{"formula": "bare β-Ga2O3(010)", "case": "O atom (bonded to Mo) of intact adsorbed MoO2Cl2, coverage 0.73 per nm²", "xc": "PBEsol ΔSCF on r²SCAN+rVV10 geometries", "remark": "not checked against measurements; the surface is metastable, as it has a lower form; at best metastable, as a reacted form is lower; less sure, as electrons probably drifted into a level that the hole pulls down", "O 1s binding energy shift relative to O bonded to Mo in gas-phase MoO₂Cl₂ [eV]": -1.52}
{"formula": "OH-terminated α-cristobalite SiO₂(101) bearing 4.9 single Si–OH groups per square nanometer", "case": "O atom (in C4H13N2OSi; bonded to H and Si; accepting an H bond from O, donating an H bond to O) of the adsorbed product of the step O-SiH(NMe2)2* + H2O2 → O-Si(NMe2)2(OH)* + H2O (earlier: SiH(NMe2)3 binds at O-H and loses NMe2 as HNMe2), coverage 0.61 × 10¹⁴ cm⁻²", "xc": "r²SCAN ΔSCF on r²SCAN+rVV10 geometries", "remark": "not checked against measurements; the product may have lower forms", "ΔE_B(O 1s) relative to gas-phase H₂O₂ (O bonded to H and O) [eV]": -2.34, "initial-state part of the O 1s BE shift, referenced to O bonded to H and O in gaseous H₂O₂ [eV]": -0.78, "final-state screening contribution to the O 1s XPS shift with respect to O bonded to H and O in gas-phase H₂O₂ [eV]": -1.56}